formula  symmetry  system  method  remark  result
La7In  Fm-3m  lead at the indium position, site fraction 1/4  r2SCAN meta-GGA  doubtful: the k-mesh, or the interpolation on it, may be too coarse  ⟨d⟩ from the doped site to its 12 NNs 3.605 angstrom
auricupride (AuCu3)  -  rhodium at the copper position, doped with 8.33% rhodium  r2SCAN meta-GGA  -  ⟨d⟩ from the doped site to its 12 NNs 2.670 angstrom; volumetric strain based on volume per atom 1.207 %
Fe4Co  P-3m1  nickel at the iron position (site 3 of 4), doped with 4.17% nickel  r2SCAN meta-GGA  doubtful: the cells may be in different spin or electronic states, so their differences needn't come from the stated change  ⟨d⟩ from the doped site to its 12 NNs 2.423 angstrom
cubic KTaO3  -  niobium at the potassium position, site fraction 1/8  r2SCAN meta-GGA  doubtful: the result may have an error that comes from the set-up or the analysis  ⟨d⟩ from the doped site to its 12 NNs 2.696 angstrom